Computed values

With r2SCAN meta-GGA, we obtain for S_Se in Zn3Se2Te (I-4m2, #119) (1 of 10 replaced) a calculated widest gap near the Fermi level of 1.580 eV and a calculated gap between filled and empty levels of 1.580 eV.